Simulation summary

formula, symmetry, functional, energy of formation [eV/atom]
MgGe2B2O8, P-1, r2SCAN+rVV10, -2.21
inverse perovskite Ca3SnO, -, r2SCAN+rVV10, -1.85
cubic PtGeTe, P213, r2SCAN meta-GGA, -0.48
Pd2B, Pnnm, r2SCAN meta-GGA, -0.28
trigonal CoNiAs2, P-3m1, r2SCAN meta-GGA, -0.23
hexagonal InHf3N2, P63/mmc, DFT-LDA, -1.52
Ge6SiO8, F-43m, r2SCAN+rVV10, -1.56
C14 Laves phase ZrTc2, -, DFT (PBEsol), -0.31